| Formula | Symmetry | System | Theory | Formation energy [eV/atom] | lab value |
|---|---|---|---|---|---|
| orthorhombic Sr2BN2F | #62 | - | r2SCAN+rVV10 | -2.1 | - |
| orthorhombic FeO (iron monoxide) | #71 | - | r2SCAN+U | -1.4 | FeO (Fm-3m): formation enthalpy -63.7 kcal/mol (nominal FeO) |
| YNi2Ga | Pmma | - | DFT-r2SCAN | -0.6 | - |
| cubic In3Ca | #221 | spin-paired calculation | DFT-r2SCAN | -0.4 | - |
| orthorhombic ZnPdY | #62 | spin-paired calculation | DFT-r2SCAN | -0.8 | - |
| monoclinic Ca2TeO5 | #15 | - | DFT-r2SCAN | -2.4 | - |
| Mg4V2O9 | P-3c1 | - | r2SCAN+U | -2.7 | - |
| Ag2BeSnS4 | I-42m | - | r2SCAN+rVV10 | -0.5 | - |
| orthorhombic ZnMg2Se2S | #36 | - | DFT-r2SCAN | -1.3 | - |
| BiInS2 | R-3m | - | DFT-HSE06 | -0.3 | - |
| orthorhombic Ag2Sr2O5 | #33 | - | r2SCAN+U+rVV10 | -1.6 | - |
| monoclinic Sn3BaS4 | #6 | - | r2SCAN+rVV10 | -1.0 | - |